Q: What does r²SCAN give for an H atom (neighbours In at 1.83 Å (which has 4 O), In at 2.13 Å (4 O); nearest O at 2.55 and 2.58 Å) at an O vacancy holding two H (charge +2; as one H on metal and a hydroxyl; the missing O was bonded to 2 In and 2 Zn; nearest metals In at 1.9 Å, In at 2.1 Å, Zn at 2.4 Å, Zn at 3.1 Å and Ga at 3.6 Å) in low-density a-InGaZnO4 model with ρ = 5.53 g·cm⁻³ (remark: such values missed their lab check, which had only other elements; a learned potential made the glass)?
A: The quadrupole coupling C_Q of ²H is 0.053 MHz and the field-gradient asymmetry η is 0.05.